Simulation summary

Task: estimate the LAK on r2SCAN geometries result for Sb-doped ZnO (P63mc, 6.25% of Zn sites substituted, 2.6×10²¹ cm⁻³) (periodic array of neutral dopants, at the undoped r2SCAN lattice, site symmetry 1, no spin-orbit coupling) (remark: not checked against measurements; another form is close in energy, and other methods may prefer it).
Answer: shift on doping of the lowest level into which the conduction band edge splits -1.849 eV, spectral weight of the lowest level into which the conduction band edge splits 14 %, shift on doping of the second-lowest level into which the conduction band edge splits 0.675 eV and spectral weight of the second-lowest level into which the conduction band edge splits 67 %